Formula	Symmetry	Theory	K_0 [GPa]
DySi₃O	P3̄m1, trigonal	r²SCAN+rVV10	110
Ba9O8	I4/mmm	r²SCAN+rVV10	66
FeAlO3	R3c	r²SCAN+U	231
ordered Sn₂SiTe₀.₂₅Se₁.₂₅S₂.₅	P1, triclinic	r²SCAN+rVV10	19
calcium tantalum niobium oxide Ca₃Ta₄Nb₂O₁₂	Pmm2, orthorhombic	r²SCAN	172
CH2B3N3	Pmm2	r²SCAN+rVV10	115
niobium silicide Nb₆Si₅	Ibam, orthorhombic	r²SCAN	197
neodymium palladium silicide Nd₂PdSi₃	P6/mmm, hexagonal	r²SCAN	103